Calculated properties

r2SCAN + SOC predicts that hole carriers in AgAuP3 (#12) (remark: The undoped crystal's own electrons and holes change the coefficient by 10 μV/K or more up to 10¹⁸ per cm³ at 300 K, up to 10¹⁹ at 600 K and up to 10²⁰ at 900 K, and the second set's often at heavier doping and lower temperature too. Those values, of which some even have their sign reversed, hang on the gap, and on giving electrons and holes the same relaxation time. r2SCAN usually makes a gap too narrow. HSE06 gives these bands a gap of 0.56 eV) has a Seebeck coefficient at 600 K (doping 1e+18 per cm³) of -49 μV/K, a Seebeck coefficient at 600 K (doping 1e+19 per cm³) of 187 μV/K, a Seebeck coefficient at 600 K (doping 1e+20 per cm³) of 131 μV/K and a Seebeck coefficient at 600 K (doping 1e+21 per cm³) of 57 μV/K.

r2SCAN+rVV10 predicts that IrSe2F (#160) (at 300 K) has a lattice thermal conductivity (a) of 14 W/(m K), a lattice thermal conductivity (b) of 14 W/(m K) and a lattice thermal conductivity (c) of 0.89 W/(m K).

r2SCAN gives CdBeS2 (#122) (remark: signs depend on the cell's orientation) an electrons' part of the Pockels coefficient (r63) of -1.19 pm/V and an electrons' part of the Pockels coefficient (r41) of -1.28 pm/V.

r2SCAN predicts that Cu2ZnGeTeS3 (#8) (at 300 K) has a lattice thermal conductivity of 6.4 W/(m K), an isotopically pure lattice thermal conductivity of 6.5 W/(m K), a lattice thermal conductivity in 100 nm grains of 2.9 W/(m K), a lattice thermal diffusivity of 3.4 mm²/s, an isochoric heat capacity of 1.87 MJ/(m³ K) and a heat capacity weighted anharmonic linewidth percent of frequency of 2.7.

r2SCAN gives BaCr2As2 (#139) a mean linear thermal expansion (100 K) of 11.7 ppm/K, a mean linear thermal expansion (200 K) of 14.8 ppm/K, a mean linear thermal expansion (300 K) of 15.7 ppm/K, a mean linear thermal expansion (400 K) of 16.1 ppm/K, a mean linear thermal expansion (500 K) of 16.3 ppm/K and a mean linear thermal expansion (700 K) of 16.6 ppm/K.

r2SCAN gives La2ZnTiO6 (R-3) (remark: has imaginary modes) a most imaginary phonon frequency of -31 cm-1 and a highest phonon frequency of 721 cm-1.

r2SCAN and r2SCAN+rVV10 predicts that SbPS (#1) (remark: signs depend on the cell's orientation) has an electrons' part of the Pockels coefficient (r21) of 1.48 pm/V, an electrons' part of the Pockels coefficient (r33) of 2.45 pm/V, an electrons' part of the Pockels coefficient (r22) of -0.28 pm/V, an electrons' part of the Pockels coefficient (r11) of -1.34 pm/V, an electrons' part of the Pockels coefficient (r62) of 1.31 pm/V and an electrons' part of the Pockels coefficient (r41) of 0.69 pm/V.

r2SCAN+U and HSE06 gives Fe3F8·2H2O (P-1) a static permittivity of 6.8.

r2SCAN gives CeMg2Si2-type BaPd2As2 a phonon energy below which half of the resistivity at 77 K lies of 7.7 meV.

HSE06 + SOC predicts that LuAl3C3 (#194) has a undoped carriers of each sign (600 K) of 4.6e+16 per cm³ and a undoped carriers of each sign (900 K) of 8.7e+17 per cm³.

r2SCAN+rVV10 predicts that Ba2(CN2)Cl2 (#12) (at 300 K) has a frequency below which heat is carried in 100 nm grains (50%) of 53 cm-1 and a frequency below which heat is carried in 100 nm grains (90%) of 112 cm-1.

HSE06 + SOC gives hole carriers in PbSnTe2 (#166) a Seebeck coefficient at 300 K (doping 1e+18 per cm³) of 191 μV/K, a Seebeck coefficient at 300 K (doping 1e+19 per cm³) of 103 μV/K, a Seebeck coefficient at 300 K (doping 1e+20 per cm³) of 103 μV/K and a Seebeck coefficient at 300 K (doping 1e+21 per cm³) of 41 μV/K.

HSE06 gives the O(1s) photoemission peak of GeSi3O8 (#154) a binding energy from the valence band top of 527.66 eV.

r2SCAN predicts that Ba7Ag(BO3)6 (#2) has a rms displacement along one axis at 0 K (Ag) of 0.035 Å, a rms displacement along one axis at 0 K (Ba) of 0.040 Å, a rms displacement along one axis at 0 K (B) of 0.057 Å and a rms displacement along one axis at 0 K (O) of 0.065 Å.

r2SCAN+rVV10 predicts that Ca2MgBi2 (#36) (at 300 K) has a median free path (heat carriers) of 26 nm, a median speed (heat carriers) of 1.6 km/s and a median lifetime (heat carriers) of 14 ps.

r2SCAN predicts that CrSbSe (P213) has a mean on site force constant (Cr) of 144 N/m, a mean on site force constant (Sb) of 132 N/m and a mean on site force constant (Se) of 122 N/m.